DFT results

| Formula | Symmetry | Case | experimental value | Theory | Calculated lowest direct bandgap [eV] |
|---|---|---|---|---|---|
| ordered ZnS0.5Se0.25Te0.25 | Pmm2 | -3% biaxial strain in the (010) plane | - | TPSS | 1.186 |
| AlN6Sc4Y | Pm | +3.6% shear strain between [001] and [010] | - | PBE | 0.155 |
| W2Mo2Se5Te3 | P3m1 | +2.4% shear strain between [11-20] and [1-100] | - | HSE06@PBE | 1.624 |
| ordered W0.5Mo0.5Se1.75Te0.25 | Cm | +0.75% biaxial strain in the (100) plane | - | optB88-vdW | 1.113 |
| AuCl6Cs2In | Pmn2_1 | at 4 GPa | - | HSE06@PBE | 2.183 |
| NbFeSb | F-43m | - | - | HSE06 | 2.005 |
| AlAsGa2P2 | I-4m2 | - | - | PBE | 1.216 |
| cotunnite-type CaH2 | - | - | - | rSCAN | 4.241 |
| Sr2AlTaO6 | C2/m | +3% uniaxial strain along [010] | - | HSEsol | 4.948 |
| vacancy-ordered double perovskite Rb2SnBr6 | Fm-3m | on the lattice of K2SnBr6 | - | HSE06@PBE | 2.130 |
| ordered In0.5Ga0.5Se | - | two-dimensional structure, on the lattice of InGaS2 | - | PBE | 1.929 |
| O2Ti | C222_1 | - | O2Ti (anatase, I41/amd): smallest direct gap = 3.5 eV | PBE | 3.245 |